Computed values

Formula; Space group; Functional; Lowest zone-center optical phonon frequency (negative if imaginary) [cm-1]; κ_l,avg (300 K) [W/mK]; Lattice thermal conductivity (κ_xx + κ_yy + κ_zz)/3 at 300 K with one isotope per element [W/mK]
Hf3ZrSe8; C2/m, #12; r2SCAN meta-GGA; 48.84; 2.518; 2.541